First-principles data

PBE0-D3(BJ) gives the gas-phase reaction AlMe2(NHEt) → AlHMe2 + HN=CHMe a magnitude of the imaginary vibrational frequency at the first-order saddle point of 423 cm-1, an interatomic distance between carbon and hydrogen in the transition state, for the bond that breaks of 1.881 Å, an interatomic distance between aluminum and nitrogen in the transition state, for the bond that breaks of 1.992 Å and a forming Al-H bond length in the transition state of 1.691 Å. PBE0-D3(BJ) predicts that the gas-phase reaction GaH2(NiPr2) → GaH + HNiPr2 has a magnitude of the imaginary vibrational frequency at the first-order saddle point of 1362 cm-1, an interatomic distance between gallium and hydrogen in the transition state, for the bond that breaks of 1.630 Å, an interatomic distance between gallium and nitrogen in the transition state, for the bond that breaks of 2.009 Å and a forming N-H bond length in the transition state of 1.555 Å. PBE0-D3(BJ) predicts that the gas-phase reaction TeH(NMe2) → Te + HNMe2 has a magnitude of the imaginary vibrational frequency at the first-order saddle point of 1435 cm-1, an interatomic distance between tellurium and hydrogen in the transition state, for the bond that breaks of 1.741 Å, an interatomic distance between tellurium and nitrogen in the transition state, for the bond that breaks of 2.161 Å and a forming N-H bond length in the transition state of 1.538 Å. PBE0-D3(BJ) predicts that the gas-phase reaction W(NtBu)2(NMe2)2 + SiH4 → W(NtBu)2H(NMe2) + SiH3(NMe2) has a magnitude of the imaginary vibrational frequency at the first-order saddle point of 204 cm-1, an interatomic distance between silicon and hydrogen in the transition state, for the bond that breaks of 1.676 Å, an interatomic distance between tungsten and nitrogen in the transition state, for the bond that breaks of 2.208 Å, a forming W-H bond length in the transition state of 1.903 Å and a forming N-Si bond length in the transition state of 1.924 Å. PBE0-D3(BJ) predicts that the gas-phase reaction AlCp3 + H2O → AlCp2(OH) + CpH has a magnitude of the imaginary vibrational frequency at the first-order saddle point of 930 cm-1, an interatomic distance between oxygen and hydrogen in the transition state, for the bond that breaks of 1.375 Å, an interatomic distance between aluminum and carbon in the transition state, for the bond that breaks of 3.277 Å, a forming C-H bond length in the transition state of 1.311 Å and a forming Al-O bond length in the transition state of 1.784 Å. PBE0-D3(BJ) predicts that the gas-phase reaction ZrF4 + H2O → ZrF3(OH) + HF has a magnitude of the imaginary vibrational frequency at the first-order saddle point of 364 cm-1, an interatomic distance between oxygen and hydrogen in the transition state, for the bond that breaks of 1.292 Å, an interatomic distance between zirconium and fluorine in the transition state, for the bond that breaks of 2.261 Å, a forming F-H bond length in the transition state of 1.073 Å and a forming Zr-O bond length in the transition state of 2.070 Å. PBE0-D3(BJ) gives the gas-phase reaction MoO2Cl2 + SiH4 → MoO2HCl + SiH3Cl a magnitude of the imaginary vibrational frequency at the first-order saddle point of 292 cm-1, an interatomic distance between silicon and hydrogen in the transition state, for the bond that breaks of 1.686 Å, an interatomic distance between molybdenum and chlorine in the transition state, for the bond that breaks of 2.492 Å, a forming Mo-H bond length in the transition state of 1.813 Å and a forming Cl-Si bond length in the transition state of 2.379 Å. PBE0-D3(BJ) predicts that the gas-phase reaction GeH3(NEtMe) → GeH4 + MeN=CHMe has a magnitude of the imaginary vibrational frequency at the first-order saddle point of 939 cm-1, an interatomic distance between carbon and hydrogen in the transition state, for the bond that breaks of 2.015 Å, an interatomic distance between germanium and nitrogen in the transition state, for the bond that breaks of 1.962 Å and a forming Ge-H bond length in the transition state of 1.946 Å. ωB97M-V gives the gas-phase reaction In(NEtMe)3 + H2S → In(NEtMe)2(SH) + HNEtMe a magnitude of the imaginary vibrational frequency at the first-order saddle point of 228 cm-1, an interatomic distance between sulfur and hydrogen in the transition state, for the bond that breaks of 1.436 Å, an interatomic distance between indium and nitrogen in the transition state, for the bond that breaks of 2.116 Å, a forming N-H bond length in the transition state of 1.718 Å and a forming In-S bond length in the transition state of 2.857 Å. PBE0-D3(BJ) predicts that the gas-phase reaction TaBr5 + HF → TaFBr4 + HBr has a magnitude of the imaginary vibrational frequency at the first-order saddle point of 638 cm-1, an interatomic distance between fluorine and hydrogen in the transition state, for the bond that breaks of 1.233 Å, an interatomic distance between tantalum and bromine in the transition state, for the bond that breaks of 2.818 Å, a forming Br-H bond length in the transition state of 1.626 Å and a forming Ta-F bond length in the transition state of 2.062 Å. PBE0-D3(BJ) predicts that the gas-phase reaction Zn(NEt2)2 → Zn(NHEt)(NEt2) + C2H4 has a magnitude of the imaginary vibrational frequency at the first-order saddle point of 1065 cm-1, an interatomic distance between carbon and hydrogen in the transition state, for the bond that breaks of 1.694 Å, an interatomic distance between nitrogen and carbon in the transition state, for the bond that breaks of 1.546 Å and a forming N-H bond length in the transition state of 1.153 Å. PBE0-D3(BJ) predicts that the gas-phase reaction RuO3 → RuO + O2 has an abs(ν_imag) at the TS of 555 cm-1, a shortest Ru-O distance in the transition state (breaking bond) of 1.836 Å, a longest Ru-O distance in the transition state (breaking bond) of 1.843 Å and a TS distance of the nascent O–O bond of 1.861 Å.